Calculated properties

monoclinic NbTi₄Hf (P2₁/m, No. 11)
functional: DFT (r2SCAN)
cell volume per atom: 19 Å3/atom

tetragonal PdSrAs (I4₁md, No. 109)
functional: DFT (r2SCAN)
mean ε2 over 800–2500 nm (interband only, no Drude term): 13

orthorhombic NbRbSe₃ (Cmc2₁, No. 36)
functional: r²SCAN+rVV10
EFG tensor eigenvalue Vzz for Rb: 1.79 ×10²¹ V/m²
EFG asymmetry parameter η at the Rb site: 0.25
magnitude of CQ(Rb): 5.77 MHz
max. NQR freq. (Rb): 2.92 MHz
EFG tensor eigenvalue Vzz for Nb: -6.94 ×10²¹ V/m²
EFG asymmetry parameter η at the Nb site: 0.23

DyCuAs2 (P4/nmm)
functional: DFT (r2SCAN)
plasma frequency ωp: 5.38 eV
r.m.s. Fermi speed: 10.9 ×10⁵ m/s
product of electrical resistivity ρ and carrier mean free path λ: 20.4 ×10⁻¹⁶ Ω m²
smallest intraband plasma frequency: 1.22 eV
plasma frequency along the direction where it is highest: 6.54 eV
ρ × λ (best axis): 13.9 ×10⁻¹⁶ Ω m²

cubic Mg₂Sc₆CO (Fm-3m, No. 225)
functional: DFT (r2SCAN)
remark: metallic, and in good metals electrons carry most of the heat
ratio of bulk modulus to shear modulus: 1.62
longitudinal elastic wave velocity (vl): 7.25 km/s
transverse sound velocity: 4.22 km/s
mean sound speed: 4.68 km/s
Debye temperature: 524 K
κ_min: 1.2 W/(m·K)

orthorhombic MnLi₅I₈ (Cmmm, No. 65)
functional: r²SCAN+U+rVV10
3d-projected local density of states at the Fermi level per eV per manganese atom: 0.35
5p-projected local density of states at the Fermi level per eV per iodine atom: 0.45

orthorhombic rhodium diarsenide (Pnnm, No. 58)
functional: DFT (r2SCAN)
CIE L*: 72
CIELAB a*: 2
CIE 1976 b* coordinate: -2
CIELAB chroma: 3

tetragonal PtY₂BaO₅ (P4/mbm, No. 127)
functional: DFT (r2SCAN)
electron effective mass for density of states calculations: 6.5 m_0
effective density of states in the conduction band at 300 K: 4.2e+20 per cm³
energy separation between the two lowest conduction bands: 0.00 eV
hole effective mass mh*: 2.7 m_0
density-of-states mass md* for holes: 5.9 m_0
effective valence band density of states (300 K): 3.6e+20 per cm³